Computed values

When SnSSe/ZrSe2 heterobilayer (top/bottom) in AbC/CaB stacking, upper layer Se-Sn-S bottom to top (stacking notation starts at the bottom, capitals mark anions, common in-plane lattice imposed on the layers) is calculated with optB86b-vdW (remark: not checked against measurements), the electrostatic potential step Δφ across the slab (vacuum above minus below) is -199.7 mV.